According to PBE0-D3(BJ), gaseous GaCl2(iPr-amd) (iPr-amd: N,N'-diisopropylacetamidinato) has a r(Ga-Cl) between the central atom and the ligand of 2.145 Å, a r_min(Ga–N), centre to ligand of 1.960 Å, a longest Ga-N bond length, centre to ligand of 1.963 Å, an IAO charge on the central Ga of 0.84 e and a QTAIM charge on the central Ga of 1.70 e. According to ωB97M(2) with measured sublimation enthalpies and rev-vdW-DF2's formation energy of the solid, the reaction IrCp(CO)2(g) + SiHCl3(g) + 3/2 H2(g) → IrSi(s) + CpH(g) + 2 CO(g) + 3 HCl(g) (remark: the same calculation in ωB97M-V missed its lab check) has a 298 K reaction enthalpy of 2.44 eV. According to a mean-field microkinetic model on rev-vdW-DF2 (worse than guessing on published processes), thermal ALD of Mo on Mo(321) from MoO2I2, then NH3 (doses: 10 Pa for 2 s then 100 Pa for 10 s, with 5 s purges) (remark: this model missed its lab check; every site acts as a step edge in the model; saturation is unsure, as dense layers rebuild the surface; no growth of Mo, with solid MoO2 favoured; that may be false, as this functional puts deposition too far uphill; the precursor alone deposits more if its residues can form a compound) has a net growth per cycle (GPC) of Mo at 300 °C of 0.00 atoms/nm². According to HSE06-D3//r²SCAN+rVV10, atomic O adsorbed on bare tetragonal SrTiO3(001), SrO-ended (coverage of 0.83 × 10¹⁴ cm⁻²) (remark: not checked against measurements; the real surface's reconstruction is left out) has an adsorption energy, negative when adsorption is favourable of -2.84 eV and an adsorption energy with respect to 1/2 O2(g) of -0.13 eV. At the r²SCAN ΔSCF on r²SCAN+rVV10 geometries level, an O atom (bonded to C and Hf) of intact adsorbed Hf(OMe)4 on hydroxylated monoclinic HfO2(-111), with 2.3 terminal OH and 2.3 bridging OH per nm² (coverage 0.76 per nm²) (remark: not checked against measurements; a bond of the surface opens) shows an O 1s BE shift (ref. O bound to C and Hf in Hf(OMe)4 vapor) of -0.31 eV, an initial-state part of the O 1s shift (relative to O bonded to C and Hf in gaseous Hf(OMe)4) of 0.71 eV and a final-state (screening) part of the O 1s shift (relative to O bonded to C and Hf in gaseous Hf(OMe)4) of -1.02 eV. According to HSE06 on r²SCAN+rVV10 geometries, In,Ta co-doped antipolar orthorhombic Pbca HfO2 with 6.25% In and 6.25% Ta on the cation sites (0 GPa, Hf28In2Ta2O64 quasirandom supercell, single configuration) (remark: not checked against measurements) has a ΔE_HOMO relative to the polar Pca2_1 phase, aligned at the anions of -0.11 eV and a CBM relative to the polar Pca21 phase's CBM, anion-aligned of -0.09 eV. At the LDA level, tetragonal (P42/nmc) ZrO2:Er with Er at a cation-site fraction of 6.25% and compensating V_O at an O-site fraction of 1.56% (Zr30Er2O63 SQS supercell, one configuration, matched to the polar phase's (111) plane at -2% biaxial strain, own lowest-energy orientation) (remark: not checked against measurements) shows a smallest pseudocubic lattice constant of 5.019 Å, an intermediate axis length of the pseudocubic unit cell of 5.029 Å and a pseudocubic long-axis length of 5.096 Å. At the LAK on r²SCAN geometries level, the F-43m SiGe host with gallium incorporated at 0.926% of the silicon lattice positions (2.2×10²⁰ cm⁻³) (ordered alloy, neutral dopants in a periodic supercell, undoped r2SCAN lattice parameters, without SOC) (remark: the same calculation in HSE06 missed its lab check) shows a conductivity effective mass of the undoped host with the same number of holes in the rigid-band model of 0.304 mₑ and an unscreened Drude plasma frequency of the pure host with equivalent rigid-band hole doping of 0.991 eV. At the r²SCAN+rVV10 level, the band of the wag of CH2 bonded to C and N (2 modes per cell) at the reacting site after the step Hf(NEtMe)4 → Hf(NEtMe)3* + NEtMe* on pristine (0001) face of beta-Si3N4 (1.5 nm² per periodic cell) (remark: the product may have lower forms) shows a contribution of the assigned motion to the band of 58 %. According to r²SCAN-D4//ωB97X-D3(BJ), the gas-phase DEA reaction e⁻ + AuBr → Au⁻ + Br (remark: not checked against measurements; includes a large, rough spin-orbit shift) has a 0 K thermochemical limit for the reaction of 0.48 eV. At the HSE06 on r²SCAN geometries level, an O atom (bonded to 2 Ga and 1 Zn; 3.15 Å from the defect) at an O vacancy (charge +2; the missing O was bonded to 1 In and 2 Ga; nearest metals Ga at 1.9 Å, Ga at 2.2 Å, In at 2.7 Å, Ga at 3.2 Å and Zn at 3.5 Å) in a-InGaZnO4 (low density, 5.24 g/cc) (remark: such values missed their lab check; a learned potential made the glass) shows a ¹⁷O NMR quadrupolar coupling parameter C_Q of 4.17 MHz. According to LAK, N on the O site of o-Hf0.5Zr0.5O2 sandwiched between TiN(111) electrodes having 5.6 more O per nm² (at interface 1, 1.5 Å away from the last atomic plane of the electrode, bonded to 2×Hf and 3×Ti, 6.3×10¹³ cm⁻²) (remark: one site in one model; the oxide holds a little charge at the Fermi level; only its sign was checked against measurements) has a shift in electron barrier height (positive if the EWF increases) of 0.08 eV. At the transition-state theory on r²SCAN+rVV10 level, the etch step (*Si)(*SiH)2SiH + H2(g) → (*Si)(*SiH)SiH2 + *SiH2 (H2 breaking the Si-Si chain bond) on Si(110), with one H on each top Si atom (1.25 nm² cell) (remark: this method missed its lab check on barriers) shows a base-10 logarithm of the reaction rate in s⁻¹ per unoccupied site, starting from the gaseous reactant at 1 Torr and 25 °C of -43.7, a base-10 logarithm of the reaction rate in s⁻¹ per unoccupied site, starting from the gaseous reactant at 1 Torr and 250 °C of -23.1 and a base-10 logarithm of the reaction rate in s⁻¹ per unoccupied site, starting from the gaseous reactant at 1 Torr and 600 °C of -12.1. At the rev-vdW-DF2 level, adsorbed CH3CH(CH3)CHC(CH3)CH3 on Ru(10-11) shows a change in zero-point energy upon adsorption of -0.07 eV, a net Bader charge of the adsorbate of -0.23 e, a work function change upon adsorption at one adsorbate per 0.93 nm² of -1.16 eV and a highest harmonic vibrational frequency of the adsorbate of 3039 cm-1. At the r²SCAN+rVV10 level, acetic acid adsorbed on bare Cu(111) (coverage 1.14 per nm², intact) shows a shortest bond from adsorbate O to surface Cu of 2.07 Å, a largest-magnitude change in C-O bond length on adsorption (signed) of -0.038 Å, a largest-magnitude change in O-H bond length on adsorption (signed) of 0.027 Å and a largest-magnitude change in C-C bond length on adsorption (signed) of -0.004 Å. At the binary-encounter-Bethe (BEB) theory on Hartree-Fock orbitals with an ωB97M-V threshold level, gaseous LaCl3(NH3) (name: amminetrichlorolanthanum) (remark: not checked against measurements; Hartree-Fock's electronic state may differ from DFT's) shows a total electron impact ionisation cross-section at 12 eV of 0.478 Å², a total electron impact ionisation cross-section at 15 eV of 3.25 Å², a total electron impact ionisation cross-section at 20 eV of 7.45 Å², a total electron impact ionisation cross-section at 30 eV of 12.7 Å², a total electron impact ionisation cross-section at 50 eV of 16.9 Å² and a total electron impact ionisation cross-section at 70 eV of 17.6 Å². According to TASK, a Si vacancy near the interface of SiO2 on the polar faces of 4H-SiC (3.8 Å into the 4H-SiC from interface 2, the C face, (000-1), of 4H-SiC against SiO2, at a site bonded to 4 C) (remark: one site in one model; the defect moves or rebonds away from this site; the same calculation in HSE06 missed its lab check) has an ε(+2/+1) − E_VBM, 4H-SiC of 0.96 eV, an ε(+1/0) − E_VBM, 4H-SiC of 1.83 eV and an ε(0/-1) − E_VBM, 4H-SiC of 1.08 eV. At the r²SCAN+rVV10 level, the 180° domain wall on (010) in polar orthorhombic (Pca21) ZrO2 (with the tetragonal pattern kept and the polar layers in register, strained across the polar axis by 0% along a and -1.5% along b) (remark: not checked against measurements) shows a calculated energy gap (of a single domain, on the supercell's k-mesh) of 4.38 eV, a calculated energy gap (with the walls, on the supercell's k-mesh) of 4.32 eV, an E_VBM − E_VBM(single domain) of 0.08 eV and a ΔE_c relative to a single domain of 0.02 eV. At the transition-state theory on r²SCAN+rVV10 level, tricarbonyl(trimethylenemethane)ruthenium adsorbed on a full inhibitor layer of bis(dimethylamino)dimethylsilane (bound by SiMe2(NMe2)2 + H* → SiC4H12N* + C2H7N; 0.7 per nm²) on SiOCH model surface of methylated a-SiO2 (2.8 Si-CH3/nm², 1.4 OH/nm²) (in-plane cell area 1.45 nm²) (remark: not checked against measurements; one patch of a glass that a learned potential made; the slab may have a lower form; with estimated vibrations) shows an E_a(molecular desorption, 250 °C) in the Arrhenius rate law of 0.48 eV, a log10 A (s⁻¹), molecular desorption, 250 °C of 17.6, a log10 of the molecular desorption rate constant in s⁻¹ at 150 °C of 11.8 and a log10 of the molecular desorption rate constant in s⁻¹ at 250 °C of 13.0. At the LDA on r²SCAN+rVV10 geometries level, a ferroelectric Pca2_1 Hf0.5Zr0.5O2(111) film sandwiched between Ru(0001) electrodes under short-circuit conditions (6 cation planes thick, ordered alloy, hcp Ru strained to fit the film, abrupt single-domain model, polarization counted from cubic fluorite, with Y in place of all the outermost cations and 1/2 O removed for each outermost cation at its top interface, polarized toward the top interface) (remark: not checked against measurements) shows an out-of-plane E-field in the film (negative if depolarizing) of 1.7 MV/cm. At the a collision-limit estimate on ωB97M(2)//PBE0-D3(BJ) level, the gas-phase reaction ZrF(NMe2)3 → ZrF(NMe2)2 + NMe2 (remark: not checked against measurements) shows an upper-bound log10 k(p→∞) at 200 °C, with k in s⁻¹ of -21.3, an upper-bound log10 k(p→∞) at 300 °C, with k in s⁻¹ of -14.1 and an upper-bound log10 k(p→∞) at 400 °C, with k in s⁻¹ of -9.1. According to scalar-relativistic MP2, an isolated pair of neutral Ru and Cs atoms (lowest electronic state found, classical scattering by the repulsive part of the potential, by centre-of-mass energy) (remark: not checked against measurements) has a diffusion cross-section Q⁽¹⁾ at E = 100 eV of 5.37 Å², a diffusion cross-section Q⁽¹⁾ at E = 300 eV of 3.53 Å², a diffusion cross-section Q⁽¹⁾ at E = 1000 eV of 1.99 Å² and a diffusion cross-section Q⁽¹⁾ at E = 3000 eV of 1.08 Å². At the PBEsol level, wurtzite-type Ga0.75Sc0.25N with gadolinium substituted on 2.08% of the cation sites (fully relaxed, single Ga35Sc12GdN48 SQS, single domain) (remark: not checked against measurements) shows an elastic constant C11 of 278 GPa, an elastic constant C12 of 134 GPa, an elastic constant C13 of 115 GPa, an elastic constant C33 of 246 GPa and an elastic constant C44 of 73 GPa. At the binary-encounter-Bethe (BEB) theory on Hartree-Fock orbitals with an ωB97M-V threshold level, gaseous SeOCl (name: chlorooxoselenium) (remark: not checked against measurements) shows a total electron impact ionisation cross-section at 70 eV of 7.63 Å², a total electron impact ionisation cross-section at 100 eV of 7.46 Å², a total electron impact ionisation cross-section at 200 eV of 5.94 Å², a total electron impact ionisation cross-section at 500 eV of 3.49 Å² and a total electron impact ionisation cross-section at 1000 eV of 2.11 Å².